Calculated properties

At the r²SCAN ΔSCF on r²SCAN+rVV10 geometries level, an O atom (bonded to C, and to Hf of the surface; one of 3 alike) of intact adsorbed dicobalt hexacarbonyl tert-butylacetylene on hydroxylated monoclinic HfO2(-111) surface (2.3 terminal OH/nm², 2.3 bridging OH/nm²) (adsorbate coverage of 0.76 per nm²) (remark: not checked against measurements) shows an initial-state part of the O 1s shift (relative to O bonded to C in gaseous CCTBA) of 0.89 eV.
According to PBE0-D3(BJ)//ωB97X-D3(BJ), the vapor-phase conversion of ScBr3 and GeH3 into ScBr2 and GeH3Br by an abstraction mechanism (remark: the same calculation in ωB97M-V missed its lab check on transition metals' reaction enthalpies) has a heat of reaction ΔH at 298 K of 77.3 kJ mol⁻¹.
At the r²SCAN + T-matrix and Boltzmann transport level, Sr at the Zn position in wurtzite ZnO (neutral, defect concentration 1 × 10²⁰ cm⁻³) (remark: this method missed its lab check; the longest shear waves are probably too slow) shows an average inverse relaxation time for phonon-defect scattering at 0.5 THz (force-constant change ΔK only) of 0.12 ns⁻¹ and an average inverse relaxation time for phonon-defect scattering at 1 THz (force-constant change ΔK only) of 2.0 ns⁻¹.
According to RPBE, Zn5 cluster on Cu(100) (non-reacted adsorption configuration) (remark: the same calculation in r2SCAN+rVV10 missed its lab check; a larger cell may hold a lower, longer shape) has a heaped or upright minus flat-lying energy difference of 0.49 eV.
According to transition-state theory on r²SCAN+rVV10, the reaction O-H* + YCp3 → O-Y(C5H5)2* + CpH (first ligand exchange) on hydroxylated bixbyite Y2O3(111), with 3.1 bridging OH per nm² (1.94 nm² cell) (remark: this method missed its lab check on barriers; a higher saddle may lie on the way) has a log k (base 10, s⁻¹) referenced to the adsorbed state, T = 100 °C of 3.9, a log k (base 10, s⁻¹) referenced to the adsorbed state, T = 200 °C of 5.8, a log k (base 10, s⁻¹) referenced to the adsorbed state, T = 300 °C of 7.1 and a log k (base 10, s⁻¹) referenced to the adsorbed state, T = 400 °C of 8.0.
According to PBEsol on HSE06 geometries, Ga at the Zr position next to Ga at the Zr position in monoclinic ZrO2 (P21/c) (charge -1, spin 1/2, about C1 symmetry, nucleus: O with 2 Zr at 2.02 to 2.04 Å and 1 Ga at 2.07 Å, 2.56 Å from the atom with the most spin) (remark: this charge is never the stable one) has a ¹⁷O isotropic hyperfine coupling constant of -5.72 MHz, a ¹⁷O dipolar hyperfine coupling T (A∥ = a_iso + 2T) of -11.7 MHz, a ¹⁷O CQ of -0.97 MHz and an integrated spin magnetization in the atom's Voronoi volume of 0.073 electrons.
According to DFT (r2SCAN), Si at the Al position next to Ga at the Al position in 2H-AlN (q = -1) (remark: such values missed their lab check) has an initial-state N 1s core-level shift ΔEB with respect to the perfect crystal for the atom at 5.7 Å from the defect centre of -0.99 eV and an initial-state N 1s core-level shift (CLS) in binding energy vs. pristine bulk, mean over 2 atoms 6.3 Å from the defect centre of -0.91 eV.
At the BEEF-vdW on rev-vdW-DF2 geometries level, an ordered monolayer of the carboxylic acid C7HF5O2 (R-COOH → RCOO* + ½ H2, R = pentafluorophenyl) on bare Rh(111) (3.22 molecules per nm², 2 per cell) (remark: this kind of calculation missed its lab check; such changes were mostly too negative) shows an overlayer-induced change in work function ΔW of 0.19 eV.
According to HSE06 ΔSCF on r²SCAN geometries, Ti at the Mg position next to N at the O position in MgO (Fm-3m) (charge +1, atom: Ti with 1 N at 1.82 Å and 5 O at 2.04 to 2.25 Å, part of the defect) (remark: such values missed their lab check, which had only other elements) has a Ti 2p binding energy minus that of titanium substituting for magnesium in charge state +2 of -1.81 eV.
According to hybrid DFT (HSE06), Li at the Ga position next to B at the Ga position in α-GaN (net spin moment: 0 μB for charge 0, 1 μB for charge -1) (remark: the same atoms are lower as another defect; a lower electronic state was found; one vibration describes it poorly; such values missed their lab check) has a S (q = 0, from the q = -1 geometry) of 22, an energy of the effective phonon mode at charge 0, 1D configuration coordinate for the 0/-1 transition of 52 meV and an energy of the effective phonon mode at charge -1, 1D configuration coordinate for the 0/-1 transition of 54 meV.
According to r²SCAN + T-matrix and Boltzmann transport, Ru on Si's site in 4H-SiC (P63mc) (4H polytype, hexagonal (h) Si site, charge +1, 1 unpaired electron, no free-carrier scattering, 1e20 defects/cm³) (remark: this method missed its lab check on dopants that give free carriers; the defect's scattering is probably a little low; leaves out scattering by the defect's spin or reorientation; rough, as its electronic state depends on the k-points; sensitive to a small gap between the defect's levels) has a κL (⊥ c, 300 K) of 173 W m-1 K-1 and a c-axis lattice thermal conductivity κL at 300 K of 151 W m-1 K-1.
At the r²SCAN-D4/SMD//B3LYP-D4 level, hydrolysis of the Si–O bond in the SiO2 cluster model SiF3-OSiH3 by H2O in aqueous solution (associative pathway in pure water, 6 extra explicit H2O) (remark: this method missed its lab check; no saddle was found, so a constrained structure stands in for it) shows a Gibbs energy of activation Δ‡G for TS1 measured from the isolated reactants (formation of the Si-O bond, 25 °C) of 21.1 kJ mol⁻¹ and a ΔG of TS3 vs. separated reactants (Si-O bond breaking, 2 H transfers, 25 °C) of 17.6 kJ mol⁻¹.
At the r²SCAN+rVV10 level, the 6-cation-layer rutile (P42/mnm) GeO2(101) slab in vacuum (2 adsorbed NH3 per face in a 2×1 cell (46 Å²)) (remark: not checked against measurements) shows a ⟨d_bond⟩ in cation layer 1 from the surface (both faces averaged) of 1.883 Å, a ⟨d_bond⟩ in cation layer 2 from the surface (both faces averaged) of 1.887 Å and a ⟨d_bond⟩ in cation layer 3 from the surface (both faces averaged) of 1.888 Å.
According to DFT (r2SCAN), a Li interstitial next to Mg at the Ga position in zincblende GaAs (F-43m) (C2v-symmetric defect, net charge 0) has a mean bond length d_Li–As from the defect Li to its 4 nearest As atoms (64-atom host supercell, 1×1×1 k-mesh) of 2.498 Å, a mean bond length d_Mg–As from the defect Mg to its 4 nearest As atoms (64-atom host supercell, 1×1×1 k-mesh) of 2.545 Å and a net spin magnetic moment of 0 μ_B.
According to DFT (PBEsol), H at the O position in alpha-Al2O3 (off-site H (H_i-vacancy-like), q = -2, total spin moment 1 μB) has a shortest H–Al distance among the neighbors of H and of its initial site of 1.64 Å, a k_stretch(H–Al) for the Al closest to H among those adjacent to it or to its initial site of 7.7 eV/Å², a H–Al distance for the 2nd nearest Al atom among the neighbors of H and of its initial site of 1.74 Å, a H–Al stretching force constant for the 2nd nearest Al atom among the neighbors of H and of its initial site of 3.6 eV/Å², a shortest H–O distance among the neighbors of H and of its initial site of 2.09 Å and a k_stretch(H–O) for the O closest to H among those adjacent to it or to its initial site of 3.8 eV/Å².
According to RPBE//r²SCAN+rVV10, the reaction O-H* + Ta(OEt)5 → O-Ta(OEt)4* + EtOH (first ligand exchange) on α-cristobalite SiO2(101) with 4.9 single silanols per nm² (1.63 nm² cell) (remark: r2SCAN+rVV10 missed its lab check on barriers; the path ends above the lowest product, and the step's own rise may be far lower) has a largest energy rise from any state to any later state along the reaction coordinate, including product desorption of 0.49 eV.